Computed values

Task: estimate the r2SCAN+U result for monoclinic La₂NiO₃F₂ (C2/c, No. 15).
Answer: density ρ 6.52 g/cm3

Q: What does DFT-r2SCAN give for tetragonal LiFe₂Ir₄Ga intermetallic (P4/mmm, No. 123)?
A: The density ρ is 15.02 g/cm3, the energy relative to competing phases is 9 meV atom⁻¹, the cohesive energy E_c is 5.59 eV atom⁻¹ and the density of states at the Fermi energy is 0.25 per eV per atom.

Q: What does DFT-r2SCAN give for monoclinic SmBO₃ (C2/c, No. 15)?
A: The density ρ is 5.47 g/cm3 and the energy relative to competing phases is 31 meV atom⁻¹.

Task: estimate the r2SCAN+rVV10 result for rhombohedral Na₃(OH)Te (R3m, No. 160).
Answer: density ρ 3.29 g/cm3, energy relative to competing phases -3 meV atom⁻¹ and cohesive energy E_c 3.14 eV atom⁻¹

Q: What does DFT-r2SCAN give for monoclinic ordered Hf₀.₅Ti₀.₅O₂ (C2/c, No. 15)?
A: The density ρ is 7.66 g/cm3 and the cohesive energy E_c is 7.29 eV atom⁻¹.
Experiment gives Hf0.5Ti0.5O2 (Pbcn) a density of 7.21 g/cm³.

Task: estimate the DFT-r2SCAN result for tetragonal rhenium aluminum silicide (ReAlSi) (I4mm, No. 107).
Answer: density ρ 9.92 g/cm3 and cohesive energy E_c 5.78 eV atom⁻¹

Task: estimate the DFT-r2SCAN result for trigonal strontium hafnium nitride (SrHf₂N₃) (P3̄m1, No. 164).
Answer: density ρ 10.15 g/cm3, cohesive energy E_c 6.54 eV atom⁻¹ and density of states at the Fermi energy 0.202 per eV per atom

Task: estimate the DFT-r2SCAN result for rhombohedral cobalt nickel silicide (CoNi₃Si₄) (R3, No. 146).
Answer: density ρ 6.61 g/cm3, energy relative to competing phases 63 meV atom⁻¹, cohesive energy E_c 5.08 eV atom⁻¹ and density of states at the Fermi energy 0.22 per eV per atom

Q: What does r2SCAN+rVV10 give for monoclinic MgSi₃₀As₃₄ (C2/m, No. 12)?
A: The density ρ is 3.86 g/cm3, the energy relative to competing phases is 39 meV atom⁻¹ and the cohesive energy E_c is 3.94 eV atom⁻¹.

Task: estimate the DFT-r2SCAN result for tetragonal Ti₄Hg₄Zn₃ intermetallic (I4/mmm, No. 139).
Answer: density ρ 9.76 g/cm3, energy relative to competing phases 72 meV atom⁻¹, cohesive energy E_c 2.38 eV atom⁻¹ and density of states at the Fermi energy 0.46 per eV per atom

Q: What does r2SCAN+rVV10 give for orthorhombic magnesium aluminum telluride (MgAl₂Te₄) (Aem2, No. 39)?
A: The density ρ is 4.34 g/cm3, the energy relative to competing phases is 14 meV atom⁻¹ and the cohesive energy E_c is 3.43 eV atom⁻¹.

Q: What does r2SCAN+rVV10 give for SbAs2I9 (P1)?
A: The density ρ is 5.06 g/cm3, the energy relative to competing phases is 5 meV atom⁻¹ and the cohesive energy E_c is 2.08 eV atom⁻¹.

Q: What does r2SCAN+rVV10 give for tetragonal potassium strontium iridium silicide (KSrIr₃Si₃) (P4/nmm, No. 129)?
A: The density ρ is 8.35 g/cm3, the cohesive energy E_c is 5.77 eV atom⁻¹ and the density of states at the Fermi energy is 0.24 per eV per atom.

Q: What does DFT-r2SCAN give for tetragonal NiPb₂Bi₂ intermetallic (P4bm, No. 100)?
A: The density ρ is 10.98 g/cm3, the energy relative to competing phases is 83 meV atom⁻¹, the cohesive energy E_c is 2.91 eV atom⁻¹ and the density of states at the Fermi energy is 0.46 per eV per atom.

Task: estimate the r2SCAN+rVV10 result for triclinic ZnInGaSnAs₂P₂ (P1, No. 1).
Answer: density ρ 5.08 g/cm3, energy relative to competing phases 17 meV atom⁻¹ and cohesive energy E_c 3.33 eV atom⁻¹

Task: estimate the r2SCAN0 result for rhombohedral strontium magnesium platinum fluoride (Sr₆MgPt₇F₄₂) (R3̄, No. 148).
Answer: density ρ 5.19 g/cm3 and energy relative to competing phases 30 meV atom⁻¹